Computed values

crystal & space group & system & method & result & experiment \\
\hline
(11$\bar{2}$0) B4 magnesium oxide surface & - & 5.0 Å slab & r2SCAN+D4 & CBM depth below vacuum 2.19 eV & MgO (Fm-3m): electron affinity = 1 eV \\
ScInN2 & R-3m & C substituting for N, 1 in 14 & GGA-PBEsol & unit cell dimension a 3.264 Å; c-axis length 15.57 Å; mean distance between the dopant and its 6 nearest neighbours 2.290 Å; volumetric strain based on volume per atom 0.781 % & - \\